Ga dangling bond back-bonded to three As atoms near the Al2O3/In0.5Ga0.5As(110) interface, 0.8 Å into the In0.5Ga0.5As from interface 2, the lower (110) face of In0.5Ga0.5As against Al2O3 by HSE (remark: one site in one model; one charge is only metastable; this method failed its lab check on Si and SiC) → transition level above valence band of In0.5Ga0.5As (+1/0) 1.23 eV, transition level above valence band of In0.5Ga0.5As (0/-1) 1.24 eV